4H-SiC (P63mc), interstitial N, 4H polytype, charge -1, no free-carrier scattering, 1e20 defects/cm³ by PBEsol (partly with r2SCAN force constants) + T-matrix and Boltzmann transport (remark: the same calculation in r2SCAN missed its lab check on dopants that give free carriers; the defect's scattering is probably a little low; from a small supercell, whose images affect the defect strongly) → 300 K lattice thermal conductivity k_⊥c 163 W m⁻¹ K⁻¹, c-axis lattice thermal conductivity κ_L at 300 K 152 W m⁻¹ K⁻¹
PH3 on OH/H-terminated GaN(10-10), one OH per top Ga and one H per top N, molecular adsorption, coverage 1.01 nm⁻² by rev-vdW-DF2//r2SCAN+rVV10 (remark: not checked against measurements) → adsorption energy (negative if bound) -0.29 eV
silicon, Cr_{i}–Al_{Si}, total spin moment of 4 μB in the +1 charge state and 5 μB in the 0 charge state by r2SCAN (remark: such values missed their lab check) → lattice relaxation energy in charge state +1, starting from the relaxed structure of charge state 0 0.05 eV, Huang-Rhys parameter for charge state +1, from the relaxed geometry of charge state 0 2.1, 1D effective phonon energy ħΩ, charge +1, +1/0 CCD 23 meV, lattice relaxation energy in charge state 0, starting from the relaxed structure of charge state +1 0.05 eV, Huang-Rhys parameter for charge state 0, from the relaxed geometry of charge state +1 2.3, 1D effective phonon energy ħΩ, charge 0, +1/0 CCD 24 meV
amorphous SiO2 surface with OSiMe3 and OH coverages of 2.1 and 2.1 nm⁻², respectively, etch step (*O)3Si(OH) + HCl(g) → (*O)3SiCl + H2O(g) (HCl replacing OH), initial d(Si-O) = 1.60, 1.61, 1.62, 1.65 Å at the reacting Si, 1.62 Å bond broken, cell area 1.45 nm² by r2SCAN+rVV10 (remark: one patch of a glass that a learned potential made; one site of one small amorphous model) → change in perpendicular dipole moment per cell from the starting surface to the end of the step (positive towards the vacuum, any evolved gas removed) 0.07 e Å
amorphous InGaZnO_x (In/Ga/Zn molar ratio 2/3/1), O atom (bonded to 3 In; 3.57 Å from the defect) at an O vacancy (charge 0; the missing O was bonded to 2 In and 1 Ga; nearest metals Ga at 1.5 Å, In at 1.7 Å, In at 2.5 Å, Ga at 2.8 Å and Zn at 3.1 Å) by HSE06 on r2SCAN geometries (remark: such values missed their lab check; a learned potential made the glass) → ¹⁷O quadrupole coupling C_Q (eQV_zz/h) 6.22 MHz
interstitial hydrogen in amorphous SnO2, 156-atom model no. 1 by HSE06 (relaxed in HSE06) + transition-state theory with r2SCAN prefactors (remark: a learned potential made the glass; the activation energy is too high, to judge by measurements on In-Ga-Zn oxides) → E_a of defect diffusion in charge state +1, 100–400 °C 1.29 eV, log10 of the diffusion prefactor in cm²/s (charge +1, 100 to 400 °C) -1.5
an O vacancy near the interface of SiO2 on Si(111), 0.6 Å into the amorphous SiO2 from interface 1, at a site bonded to 2 Si by HSE06 (remark: one site in one model; this method missed its lab check) → effective correlation energy U for defect charge q = +1 -0.63 eV
diplatinum silicide (I4/mmm), freestanding (001) thin film (t = 1.89 nm), 13 atomic layers thick, Si-terminated top and bottom, current in the [110] direction at 300 K by r2SCAN (remark: not checked against measurements) → ballistic Landauer conductance per width 11.1 G₀/nm, ballistic conductance per unit cross-sectional area 0.454 ×10¹⁵ S/m², per-area ballistic conductance ratio (G/A)/(G/A)_bulk 0.842, σ/σ_bulk in the constant relaxation time approximation with τ = τ_bulk 0.552
NH-terminated TiN(111) (1 ML of NH on the sites of the next N layer), F atom (bonded to Ti of the surface) of adsorbed atomic F, adsorption density 1.08 nm⁻² by r2SCAN ΔSCF on r2SCAN+rVV10 geometries (remark: not checked against measurements; an idealized termination; a bond of the surface opens; the hole is probably overscreened in this small cell) → F 1s BE shift (after adding the work function of the surface without adsorbates, reference: F attached to H in HF vapor) -6.20 eV, F 1s BE shift due to final-state effects, referenced to F bound to H in HF vapor (WF of the adsorbate-free surface added to the BE) -4.58 eV
HfO2 (amorphous, 6.7 surface OH per nm²), surface Hf atom (bonded to 6 O, and to N of the adsorbate; 2.9 Å below the adsorbate-free surface's top heavy atom) beside intact adsorbed Mo(NMe2)4, adsorption density 0.84 nm⁻² by HSE06 ΔSCF on r2SCAN+rVV10 geometries (remark: its lab check passed, but had no case like this; one small patch, and a learned potential made the glass; a lower magnetic state wasn't used; at best metastable, as a reacted form is lower; less sure, as electrons probably drifted into a level that the hole pulls down; less sure for a transition metal in a compound) → Hf 4f7/2 core-level shift with respect to the substrate line 0.45 eV
perovskite SrZrO3 with 1 Al substituting for Zr and 1 H interstitial per 8 formula units, lowest-energy config. found, stress = 0, SG P1, pseudocubic a ≤ b ≤ c by PBEsol (remark: not checked against measurements) → unit-cell dimension a 4.023 Å, cell length b 4.062 Å, c-axis lattice constant 4.091 Å, formula unit volume V_fu 66.85 Å3, average inter-octahedral bond angle at the shared anions 158.9 degrees, max(abs(α − 90°), abs(β − 90°), abs(γ − 90°)) 0.1 degrees
barium fluoride (Fm-3m), brittle cleavage parallel to the (100) crystallographic plane, CaF2-type lattice, split-layer cleavage with F outermost on each face by r2SCAN (remark: not checked against measurements; this cut was chosen for its relaxed work, and a flat one may break fewer bonds) → ideal work of separation W_sep to create two unrelaxed surfaces 2.04 J/m², ideal cleavage strength (rigid separation) 12.3 GPa, opening δ at σ_max 0.71 Å, rigid W_sep per broken bond 0.24 eV
Al(111) (clean), band of the antisymmetric Ru-C stretch of CH bonded to two C and Ru (mixed with the skeletal bend at CH bonded to two C and Ru; 2 modes per cell) at the reacting site after the step RuCp2 → Ru(C5H5)* + C5H5*, computational cell 1.1 nm² in area by PBEsol (remark: the product may have lower forms) → mean bond distance of the stretching bonds 2.231 Å
cleavage of hydrogen from surface-bound CH3OH, with CH3O and H both staying adsorbed, on Ni2Al3(10-11) terminated by aluminum by rev-vdW-DF2 (remark: this method missed its lab check) → E_a from the adsorbed reactant 0.27 eV, apparent activation barrier, referenced to the gas-phase reactant -0.67 eV
reaction Al(C2H5)Cl* → AlCl* + C2H5* on Al/Cu-terminated θ-CuAl2(101) by optB88-vdW//rev-vdW-DF2 (remark: the same calculation in rev-vdW-DF2 missed its lab check) → E_a from the adsorbed reactant 0.82 eV
amorphous SiO2 on amorphous InGaZnO4, O atom (bonded to 2 O at 1.40 to 1.41 Å with an angle of 107°; bonded to the added O; 6.2 Å into the amorphous InGaZnO4 from the other interface) at interstitial O (charge +2; 6.2 Å into the amorphous InGaZnO4 from the interface) in a stack by PBEsol ΔSCF on HSE06 geometries (remark: atoms' shifts narrowly missed their lab check; one small model of the interface; includes a wider rearrangement of the stack; an unsure alignment; atoms move off their sites) → O 1s CLS vs. the same atom with the defect absent 5.17 eV, O 1s chemical shift due to initial-state effects, relative to the same atom in the defect-free system 4.64 eV, final-state (screening) contribution to the O 1s binding energy shift relative to the same atom in the defect-free structure 0.53 eV
tetragonal STO (I4/mcm), Au_{Ti}, charge -2, spin 1/2, about C1 symmetry, nucleus: O with 1 Ti at 1.75 Å, 1 Au at 2.31 Å and 3 Sr at 2.45 to 3.08 Å, 2.31 Å from the atom with the most spin by r2SCAN on HSE06 geometries (remark: this charge is never the stable one; some of the distortion may be the host's own) → ¹⁷O quadrupole coupling constant -1.67 MHz, spin density integrated over the atom's Voronoi cell -0.004 electrons
tungsten disilicide (I4/mmm), iridium diffusion by exchange with a vacancy, initial configuration Ir on Si site plus V(Si), ground-state pair has Ir shifted to the W site by PBEsol on r2SCAN geometries (remark: the same calculation in r2SCAN missed its lab check; may not be converged with the cell's size; an upper bound; sensitive to the numerical settings) → E_a for diffusion at constant c_v 0.33 eV
elementary step CH3CH2I* → C2H5* + I* over Mo(110) in the presence of 1.7 adsorbed PhEt molecules per nm², 1.75 nm² cell, PhEt: ethylbenzene by optB88-vdW//rev-vdW-DF2 (remark: the same calculation in rev-vdW-DF2 missed its lab check on clean surfaces' barriers; a structure isn't fully relaxed; the search may have missed a lower arrangement of the layer; the clean surface's cell may differ in width) → change in transition-state energy from the clean surface, with both energies relative to the gas 0.07 eV
adsorbate-free hexagonal-phase La2O3(0001), ordered monolayer of the phosphonic acid C8H19O3P (R-PO(OH)2 → RPO3H* + H*, R = octyl, H* on a surface anion), grafting density 2.99 molecules/nm², 2 per simulation cell by rev-vdW-DF2 (remark: protons moved, so the layer isn't quite the equation's product; includes a rearrangement of the surface) → tail gauche bond count 0 per cell, average number of molecule–surface bonds 6.5 per molecule, average O–La bond length (molecule–surface) 2.67 Å
IGZO (P2/m), Sn_{In}–Li_{Zn}, ordered cation arrangement, at the In site with 6 O nearest neighbours, mean distance 2.19 Å, net magnetization 1 μB in charge state +1 and 0 μB in charge state 0, metastable structure in charge state +1 by HSE06 + one-dimensional multiphonon theory (remark: the pair isn't bound at some charges; the carrier changes its orbital on the way; other routes probably dominate; such values missed their lab check badly, and real capture can be far faster) → electron trapping cross-section at 300 K, direct multiphonon mechanism, trap charge +1 before capture 3.7e-22 cm², electron trapping cross-section at 150 K, direct multiphonon mechanism, trap charge +1 before capture 1.3e-23 cm², electron trapping cross-section at 450 K, direct multiphonon mechanism, trap charge +1 before capture 4.9e-21 cm², electron capture coefficient C_n at 300 K by direct multiphonon capture, initial charge state +1 8.6e-15 cm³/s, activation energy of the electron capture cross-section near 300 K, charge state +1 0.16 eV
anatase TiO2(001) with a terminal hydroxyl coverage of 4.7 OH/nm², reaction O-H* + Si2Cl6 → O-Si(SiCl3)Cl2* + HCl (first ligand exchange; SiCl3 = trichlorosilyl), slab model with a 1.28 nm² lateral cell by RPBE//r2SCAN+rVV10 (remark: not checked against measurements; a more strongly bound state lies off this path) → adsorption energy prior to reaction, negative for binding 0.48 eV
amorphous ternary oxide containing indium and gallium in a mole ratio of 2 to 1, Ga atom (neighbours O at 1.83, 1.85 and 1.90 Å; H at 1.58 Å; nearest metal Ga at 3.01 Å; 1.58 Å from the defect) at an O vacancy holding two H (charge 0; as two H on metals; the missing O was bonded to 2 In and 2 Ga; nearest metals Ga at 2.0 Å, Ga at 2.0 Å, In at 2.6 Å, In at 2.6 Å and Ga at 3.5 Å) by HSE06 on r2SCAN geometries (remark: such values missed their lab check; a learned potential made the glass) → gallium-71 quadrupolar coupling C_Q 12.0 MHz, η_Q 0.76
solid C10H30O11Si8 (SMILES C[Si]1(C)O[Si]2(C)O[Si]3(C)O[Si](C)(C)O[Si]4(C)O[Si](C)(O2)O[Si](C)(O1)O[Si](C)(O3)O4), molecular crystal, space group Pnna, 8 formula units per primitive cell by r2SCAN-D4//rev-vdW-DF2 (remark: the same calculation in rev-vdW-DF2 missed its lab check on differences between like compounds) → vibrationless sublimation energy Δ_subE at 0 K 145.0 kJ mol⁻¹, heat of sublimation at 298 K (approximated as static energy − 2RT) 140.1 kJ mol⁻¹, dispersion component (D4) of the static energy of sublimation 104.0 kJ mol⁻¹